crystal & system & method & C$_{Q}$(¹⁷O) [MHz] & spin density integrated over the atom's Voronoi cell [electrons] \\
\hline
α-quartz O$_{2}$Si & B-N pair (B$_{Si}$–N$_{O}$), charge -1, spin 1/2, about C1 symmetry, nucleus: O with 2 Si at 1.60 to 1.63 Å, 2.73 Å from the atom with the most spin, the higher in isotropic coupling's size of 2 such & r2SCAN on HSE06 geometries & -5.05 & 0.031 \\